Simulation summary

| Compound | Space group | System | Method | Remark | Result |
|---|---|---|---|---|---|
| clean Co(0001) | - | C atom (bonded to 3 H and C) of intact adsorbed EtOH, adsorption density 1.19 nm⁻² | r2SCAN on r2SCAN+rVV10 geometries | - | ground-state Bader charge of C -0.03 e |
| antipolar orthorhombic (Pbca) ZrO2 with Sc on 6.25% of the cation sites and compensating vacancies on 1.56% of the O sites | - | clamped to the polar phase's (001) plane at +2% biaxial strain, in its own lowest orientation, one quasi-random Zr30Sc2O63 cell | r2SCAN+rVV10 | not checked against measurements | shortest pseudocubic lattice parameter 4.956 Å; intermediate pseudo-cubic cell parameter 5.161 Å; max(apc, bpc, cpc) 5.365 Å |
| β-gallium sesquioxide | C2/m | interstitial iron (Fe_{i}) diffusion, path: the lowest for long-range travel along one line, charge +2 | HSE | a rival form or path lies close; the supercell may bias an open shell's anisotropy; not checked against measurements | lowest principal value of the elastic dipole difference, saddle point minus orientation-averaged ground state (positive = expansive) -13.1 eV; middle eigenvalue of ΔP = P_saddle − ⟨P_ground state⟩, with ⟨ ⟩ the average over orientations (positive for lattice expansion) -8.9 eV; maximum eigenvalue of the elastic dipole difference P_saddle − ⟨Pgs⟩, with ⟨ ⟩ the average over orientations (positive = expansive) 5.2 eV |
| the transition state of the gas-phase ligand exchange HfCl4 + Al(C2H5)3 → Hf(C2H5)Cl3 + Al(C2H5)2Cl | - | singlet path, step 2 of 2 | ωB97X-D3(BJ) | - | Al–Cl distance (bond formed in the reaction) 2.18 Å; Al-Cl Mayer bond order (bond formed by the reaction) 0.86 |
| layered hexagonal (held flat) AlN with Sc on 25% of the cation sites | - | clamped to the wurtzite phase's (0001) plane at +2% biaxial strain, one quasi-random Al36Sc12N48 cell | DFT-LDA | not checked against measurements | film energy relative to the wurtzite-type film 111.7 meV per formula unit |
| NH3 on the clean Ti-terminated TiN(111) surface | - | molecular adsorbate, areal density 1.08 nm⁻² | r2SCAN+rVV10 | the slab's magnetism is unchecked; the slab's magnetism is probably much exaggerated | adsorption-induced deformation energy of the surface 0.06 eV; deformation energy of the adsorbate 0.00 eV; adsorbate-surface interaction energy E_int at the adsorbed geometry -1.26 eV; nonlocal dispersion contribution to the adsorption energy -0.15 eV; adsorption ΔZPE 0.09 eV; highest harmonic wavenumber of the adsorbate 3516 cm⁻¹ |
| amorphous oxide with a metal composition of In:Ga:Zn = 3:1:2 | - | O atom (bonded to 2 In and 2 Zn; 3.14 Å from the defect) at an O vacancy holding two H (charge 0; as two H on metals; the missing O was bonded to 4 In; nearest metals In at 1.9 Å, In at 2.2 Å, In at 2.4 Å, In at 2.4 Å and Ga at 3.4 Å) | r²SCAN | not checked against measurements; a learned potential made the glass; with the core hole its sign may differ | initial-state oxygen 1s core-electron binding energy minus its mean value in the film without defects 0.10 eV; O 1s binding energy shift in the initial-state approximation, relative to the same atom without the defect -0.12 eV |
| gaseous FeO(OH) | - | name: hydroxooxoiron | ωB97M-V without VV10//ωB97X-D3(BJ) | a ground state's spin is unsure | permanent dipole moment 3.03 D |
| hybrid organosilica glass (SiCOH) with CH2 substituted for one in four bridging oxygens (simulation cell Si32C16O48H32) | - | one HF molecule | transition-state theory on rev-vdW-DF2 on r2SCAN+rVV10 geometries | not checked against measurements; the glass is a bond-switching model; uncertain by an order of magnitude or more; a real film may be far more permeable | median log10 gas permeability over 5 cells (mol·m⁻¹·s⁻¹·Pa⁻¹, dilute limit, 200 °C) -14.7; median log10 gas permeability over 5 cells (mol·m⁻¹·s⁻¹·Pa⁻¹, dilute limit, 400 °C) -14.8 |
| gaseous SnH2(NHMe2)⁺ | - | doublet, cation of: (dimethylamine)dihydridotin | ωB97X-D3(BJ) | - | distance from central Sn to ligand H 1.707 Å; Sn-N internuclear distance 2.211 Å; bond angle ∠(H–Sn–H) 117 degrees; θ_min(H–Sn–N) 97 degrees; largest hydrogen–tin–nitrogen bond angle 99 degrees |
| gas-phase dissociative electron attachment e⁻ + SnMe3(vinyl) → SnMe2(vinyl)⁻ + CH3 | - | - | CCSD(T)//ωB97X-D3(BJ) | not checked against measurements | thermochemical threshold at 0 K 1.23 eV |
| hydroxylated monoclinic HfO2(-111), with 2.3 terminal OH and 2.3 bridging OH per nm² | - | band of the antisymmetric deformation of CH3 bonded to Si (6 modes per cell) at the reacting site after the step O-H* + SiMe3Cl → O-SiMe3* + HCl, 1.3 nm² cell | r2SCAN+rVV10 | such values missed their lab check in r2SCAN+rVV10; the product may have lower forms | intensity-weighted mean harmonic frequency 1457 cm⁻¹; harmonic frequency of the deuterated isotopologue (D replacing H) 1051 cm⁻¹ |